{"compound": "RbEuSb", "space_group": "P4/nmm, tetragonal", "method": "r2SCAN+rVV10", "average partial charge on rubidium by Bader partitioning [e]": 0.73, "average partial charge on europium by Bader partitioning [e]": 1.20, "average partial charge on antimony by Bader partitioning [e]": -1.93}
{"compound": "VCo₂Pt₆", "space_group": "C2/m, monoclinic", "method": "r2SCAN meta-GGA", "net magnetization [T]": 0.31, "spin polarisation at the Fermi level [%]": -44}
{"compound": "Ag", "space_group": "Im-3m", "method": "r2SCAN meta-GGA", "ε″ (interband, 0.5 eV)": 0.00, "ε″ (interband, 0.75 eV)": 0.00, "ε″ (interband, 1 eV)": 0.00, "ε″ (interband, 1.25 eV)": 0.00, "ε″ (interband, 1.5 eV)": 0.00, "ε″ (interband, 2 eV)": 0.00}
{"compound": "Zr₃Zn₅", "space_group": "Cmmm, orthorhombic", "method": "r2SCAN meta-GGA", "formation energy per atom [eV atom⁻¹]": -0.26}